| formula | space group | system | functional | remark | result |
|---|---|---|---|---|---|
| rhombohedral moly disulfide | - | Pd replacing Mo | DD-RSH-CAM | less sure for a partly filled d or f shell; a charge may not be stable; a lower state may be missing | transition level above valence band (-1/-2) 1.09 eV; transition level below conduction band (-1/-2) 0.23 eV |
| zircon-type hafnium(IV) silicate | - | Ge replacing Hf, net magnetization 1 μB (q = -1), 0 μB (q = -2) | HISS | one charge is never the lowest (negative U); this method missed its lab check | transition level above valence band (-1/-2) 4.48 eV; transition level below conduction band (-1/-2) 3.73 eV |
| interstitial Ni in amorphous Y2O3 | - | averaged over the lowest-energy site in each cell | DD-PBE0 on r2SCAN geometries | not checked against measurements; a learned potential made the glass; an electronic state is unsure | transition level above valence band (+1/0) 4.10 eV |
| rhombohedral LaAlO3 | R-3c | interstitial Cu | DFT-HSE06 | a lower state may be missing; less sure for a partly filled d or f shell; r2SCAN misplaces the host's 4f levels; the host's gap may be too narrow; this method missed its lab check | transition level above valence band (+3/+2) 0.59 eV; transition level below conduction band (+3/+2) 4.89 eV; transition level above valence band (+2/+1) 2.28 eV; transition level below conduction band (+2/+1) 3.20 eV |
| orthorhombic perovskite lead(II) zirconate | #55 | Cr replacing Zr | DFT-HSE06 | less sure for a partly filled d or f shell; the host's gap is unsure; this method missed its lab check | transition level above valence band (-1/-2) 3.54 eV; transition level below conduction band (-1/-2) 0.38 eV |
| cubic zinc telluride | - | Sn replacing Zn, net magnetization 1 μB (q = +1), 0 μB (q = 0) | DFT-r2SCAN | this method missed its lab check | transition level above valence band (+1/0) 0.80 eV; transition level below conduction band (+1/0) 1.01 eV |
| rhombohedral Bi3SbTe6 | #166 | B replacing Te, chemically ordered alloy, 3a site, 6 Bi neighbors, mean bond length 3.26 Å | DFT-HSE06 | spin-orbit coupling matters here, and is left out; an unsure finite-size correction; this method missed its lab check | transition level above valence band (+5/+1) 0.38 eV; transition level below conduction band (+5/+1) 0.34 eV |
| tetragonal zirconium(IV) silicate | #141 | Ni replacing Si | DFT-HSE06 | less sure for a partly filled d or f shell; the host's gap may be too narrow; this method missed its lab check | transition level above valence band (+1/0) 0.49 eV; transition level below conduction band (+1/0) 5.97 eV; transition level above valence band (0/-1) 1.16 eV; transition level below conduction band (0/-1) 5.30 eV; transition level above valence band (-1/-2) 3.33 eV; transition level below conduction band (-1/-2) 3.13 eV |